{"compound": "Mg2Gd3Ni6", "space_group": "Im-3m", "method": "PBE+U", "formation energy from the elements [eV per atom]": -0.30}